Simulation summary

PBE predicts that Al6 As3 P2 Sb1 (Cm) has an incompressibility of 68 GPa.
GFN1-xTB (tight binding) gives Al2 Ga3 In1 P6 (P3m1) an incompressibility of 71 GPa.
PET-MAD-S 1.6 (machine-learned potential) predicts that Br1 F1 Na2 (P4/mmm) has an incompressibility of 29 GPa.
PBE predicts that In1 O3 Sc1 (R3c) has an incompressibility of 161 GPa.